Calculated properties

formula; system; theory; remark; average length of the bonds undergoing the stretching vibration [angstrom]
low-cristobalite SiO2(101) (single-silanol coverage: 4.9 nm⁻²); band of the O-H stretch of weakly hydrogen-bonded OH bonded to Si (one mode per cell) at the reacting site after the step O-H* + SiH2I2 → O-SiH2I* + HI, 1.6 nm² surface cell; rev-vdW-DF2; the product may have lower forms; 0.979
β-Si3N4(0001) functionalized with NH2 at 6.0/nm² and NH at 6.0/nm²; band of the symmetric B-H stretch of BH2 bonded to B and N (2 modes per cell) at the reacting site after the step N-H* + B2H6 → N-B2H5* + H2, 1.5 nm² surface cell; rev-vdW-DF2; the product may have lower forms; 1.207